Computed values

compound	symmetry	system	method	remark	result
TaNbC2	P-6m2	+2.25% biaxial strain in the (10-10) plane, other dimensions held	AM05	doubtful: it includes the strain energy of another functional's geometry	energy relative to the unstrained cell 21.76 meV/atom
PdNi	P-6m2, hexagonal	+1.5% biaxial strain in the (10-10) plane	CHGNet 0.3.0 (machine-learned potential)	-	energy relative to the unstrained cell 3.947 meV/atom; mean in-plane stress, positive in tension 2.956 GPa
Ti3VO8	C2/m, monoclinic	+3% uniaxial strain along [010]	SevenNet-0 (machine-learned potential)	-	energy relative to the unstrained cell 5.968 meV/atom; uniaxial stress, positive in tension 6.293 GPa
WMoSe4	-	sheet, -2.4% biaxial strain in its plane	GFN1-xTB (tight binding)	-	energy relative to the unstrained cell 12.84 meV/atom; mean in-plane stress, positive in tension -2.831 N/m
BaSrTi2O6	P4/mmm, tetragonal	+1.5% shear strain between [110] and [001]	SevenNet-0 (machine-learned potential)	-	energy relative to the unstrained cell -0.276 meV/atom; shear stress 1.203 GPa
Mo4SSe6Te	Pm, monoclinic	+1.5% uniaxial strain along [010]	LDA	-	energy relative to the unstrained cell 2.424 meV/atom; uniaxial stress, positive in tension 2.562 GPa
Mg5Zn3O8	R3m, rhombohedral	+1% biaxial strain in the (0001) plane, other dimensions held	PBE	-	energy relative to the unstrained cell 2.094 meV/atom; mean in-plane stress, positive in tension 3.689 GPa
SnSi3C4	P3m1, trigonal	+3% biaxial strain in the (0001) plane, other dimensions held	PET-OMat-S (machine-learned potential)	-	energy relative to the unstrained cell 28.19 meV/atom; mean in-plane stress, positive in tension 11.91 GPa
Pb5STe4	I4/mmm, tetragonal	+0.75% biaxial strain in the (001) plane	GFN1-xTB (tight binding)	-	energy relative to the unstrained cell 2.566 meV/atom; mean in-plane stress, positive in tension 1.882 GPa
Si2GeO6	C2, monoclinic	+3% biaxial strain in the (001) plane	PET-MAD-S 1.6 (machine-learned potential)	-	energy relative to the unstrained cell 5.866 meV/atom; mean in-plane stress, positive in tension 2.347 GPa
Cr5Te8	P-3m1	+2% biaxial strain in the (0001) plane	PET-OMat-S (machine-learned potential)	-	energy relative to the unstrained cell 4.471 meV/atom; mean in-plane stress, positive in tension 1.405 GPa
PbSn4Se5	I4/mmm, tetragonal	+1.2% biaxial strain in the (001) plane	PBE	-	energy relative to the unstrained cell 3.171 meV/atom; mean in-plane stress, positive in tension 1.425 GPa
Sn4S5Se2Te	Cm	+2.25% biaxial strain in the (001) plane	PBEsol	-	energy relative to the unstrained cell 6.394 meV/atom; mean in-plane stress, positive in tension 1.788 GPa
Co2ZrSi2	I4/mmm, tetragonal	+3% biaxial strain in the (001) plane	r2SCAN	doubtful: it includes the strain energy of another functional's geometry	energy relative to the unstrained cell 19.41 meV/atom
cubic HfV2O7	Pa-3, cubic	+0.8% biaxial strain in the (111) plane	PBEsol	-	energy relative to the unstrained cell 0.698 meV/atom; mean in-plane stress, positive in tension 0.996 GPa
Pb2BiTaO6	Amm2	-2.25% biaxial strain in the (001) plane	PET-OMat-S (machine-learned potential)	-	energy relative to the unstrained cell 6.174 meV/atom; mean in-plane stress, positive in tension -2.529 GPa
InGaAs2	P3m1, trigonal	+0.75% biaxial strain in the (11-20) plane	r2SCAN	-	energy relative to the unstrained cell 1.040 meV/atom; mean in-plane stress, positive in tension 0.893 GPa
Si2CGe	P3m1, trigonal	+1% biaxial strain in the (10-10) plane	PET-OMAD-S (machine-learned potential)	-	energy relative to the unstrained cell 2.100 meV/atom; mean in-plane stress, positive in tension 2.301 GPa
Sr2FeTaO6	P4/mmm	-0.8% uniaxial strain along [100]	SevenNet-0 (machine-learned potential)	-	energy relative to the unstrained cell 0.718 meV/atom; uniaxial stress, positive in tension -2.220 GPa
ZnAl2O4 spinel	-	-2.4% biaxial strain in the (001) plane	SevenNet-0 (machine-learned potential)	-	energy relative to the unstrained cell 8.874 meV/atom; mean in-plane stress, positive in tension -6.202 GPa
GaSc3O6	R3, rhombohedral	+1% biaxial strain in the (0001) plane	r2SCAN	-	energy relative to the unstrained cell 2.539 meV/atom; mean in-plane stress, positive in tension 3.846 GPa
rock-salt GaN	Fm-3m, cubic	-3% biaxial strain in the (001) plane	GFN1-xTB (tight binding)	-	energy relative to the unstrained cell 15.89 meV/atom; mean in-plane stress, positive in tension -7.993 GPa
Ni6BSi2	P-62m	-0.8% biaxial strain in the (10-10) plane	PET-OMAD-S (machine-learned potential)	-	energy relative to the unstrained cell 1.195 meV/atom; mean in-plane stress, positive in tension -2.391 GPa
HfTiO4	P2/c	-0.8% biaxial strain in the (001) plane	PBE	-	energy relative to the unstrained cell 1.497 meV/atom; mean in-plane stress, positive in tension -2.661 GPa